| formula | space group | system | theory | remark | isotropic ¹⁷O hyperfine coupling a [MHz] | axial ¹⁷O hyperfine coupling b (A∥ = a + 2b) [MHz] | quadrupole coupling eQVzz/h of ¹⁷O [MHz] | field-gradient asymmetry η | net spin on the atom (in its Voronoi cell) [electrons] | net s spin on the atom (in its PAW sphere) [electrons] |
|---|---|---|---|---|---|---|---|---|---|---|
| quartz (silica) | P3221 | Sc-on-Si substitution, charge +1, spin 1, about C1 symmetry, nucleus: O with 1 Si at 1.60 Å and 1 Sc at 1.90 Å, 2.75 Å from the atom with the most spin | HSE06 | a lower, rearranged state exists | -10.2 | -2.76 | -2.35 | 0.23 | 0.035 | 0.003 |